First-principles data

According to RPBE ΔSCF on r²SCAN+rVV10 geometries, an F atom (bonded to C, and to Ru of the surface) of intact adsorbed CF2 on 0.25 ML O(hcp)/Ru(0001)-(2×2) (surface coverage 0.99 nm⁻²) (remark: not checked against measurements; at best metastable, as a reacted form is lower) has a ΔBE(F 1s) vs. F bonded to C in CF2(g) (adsorbate-free surface work function Φ added) of -4.94 eV.